First-principles data

With MS2, we obtain for CaS₂Y [P6₃/mmc] a density of states N(E) averaged over approximately E_F ± 0.2 eV of 0.344 states/eV per atom.
Calculations on C₂PV₄Zn [P6̄m2] (lattice parameters set to V₄AlC₂P values) with DFT-r2SCAN yield a density of states N(E) averaged over approximately E_F ± 0.2 eV of 0.468 states/eV per atom.
Calculations on NbNi4 [I4/m] with DFT (LDA) yield a density of states N(E) averaged over approximately E_F ± 0.2 eV of 1.098 states/eV per atom.
With DFT-r2SCAN, we obtain for osmium diboride (OsB₂) [P6₃/mmc] a density of states N(E) averaged over approximately E_F ± 0.2 eV of 0.313 states/eV per atom, a Drude plasma energy ħω_p averaged over directions of 3.754 eV, a Drude plasma frequency for light polarized in the basal plane of 3.078 eV, a Drude plasma energy ħω_p along the c axis of 4.830 eV, a ⟨ρλ⟩ (orientational average) of 15.71 10⁻¹⁶ Ω m² and a ρ_0λ within the basal plane of 20.24 10⁻¹⁶ Ω m².
Calculations on Sr4PtPd [C2/m] with HISS yield a density of states N(E) averaged over approximately E_F ± 0.2 eV of 0.299 states/eV per atom.
Calculations on SbTeZn [Pmn2₁] with DFT-r2SCAN yield a density of states N(E) averaged over approximately E_F ± 0.2 eV of 0.395 states/eV per atom, a Drude plasma energy ħω_p averaged over directions of 4.239 eV and a ⟨ρλ⟩ (orientational average) of 19.36 10⁻¹⁶ Ω m².
Calculations on InSn₂Y [P4/mmm] with DFT-HSE06 yield a density of states N(E) averaged over approximately E_F ± 0.2 eV of 0.463 states/eV per atom, a Voigt–Reuss–Hill shear modulus of 22.84 GPa, a modulus of elasticity (Hill average) of 60.95 GPa, a single-crystal elastic constant C11 of 83.51 GPa, a single-crystal elastic constant C12 of 45.68 GPa and a single-crystal elastic constant C13 of 51.90 GPa.
Calculations on MoW₃ [P4/mmm] with DFT-PBEsol yield a density of states N(E) averaged over approximately E_F ± 0.2 eV of 0.526 states/eV per atom, an average band velocity magnitude at E_F of 6.203 10⁵ m/s, a Voigt–Reuss–Hill shear modulus of 149.3 GPa, a modulus of elasticity (Hill average) of 386.6 GPa, a single-crystal elastic constant C11 of 509.2 GPa and a single-crystal elastic constant C12 of 230.4 GPa.
Calculations on GaMoTa [I4mm] with DFT (LDA) yield a density of states N(E) averaged over approximately E_F ± 0.2 eV of 0.380 states/eV per atom and an average band velocity magnitude at E_F of 3.794 10⁵ m/s.
With DFT-PBEsol, we obtain for CaIn₄La [Imm2] ([100] axis strained uniaxially by -2%) a density of states N(E) averaged over approximately E_F ± 0.2 eV of 0.544 states/eV per atom, an energy relative to the unstrained structure of 2.248 meV per atom and a uniaxial normal stress (compression negative) of -1.380 GPa.
Calculations on InLa₃O [P4/mmm] with DFT-HSE06 yield a density of states N(E) averaged over approximately E_F ± 0.2 eV of 0.701 states/eV per atom.
Calculations on BaCa [P4/mmm] with MS1 yield a density of states N(E) averaged over approximately E_F ± 0.2 eV of 1.734 states/eV per atom and an average band velocity magnitude at E_F of 2.403 10⁵ m/s.
With DFT-r2SCAN, we obtain for NbPdWZr [Immm] (+2% strain along [010], no Poisson relaxation) a density of states N(E) averaged over approximately E_F ± 0.2 eV of 0.817 states/eV per atom, an energy relative to the unstrained structure of 5.037 meV per atom and a uniaxial normal stress (compression negative) of 4.351 GPa.
Calculations on Mo₆NbTa [P4/mmm] with DFT-r2SCAN yield a density of states N(E) averaged over approximately E_F ± 0.2 eV of 0.461 states/eV per atom.
Calculations on CaIn₂Si₂ [P3̄m1] with OFR2 yield a density of states N(E) averaged over approximately E_F ± 0.2 eV of 0.125 states/eV per atom.
Calculations on AlAuNb [P6̄m2] with rev-vdW-DF2 yield a density of states N(E) averaged over approximately E_F ± 0.2 eV of 0.668 states/eV per atom and an average band velocity magnitude at E_F of 2.783 10⁵ m/s.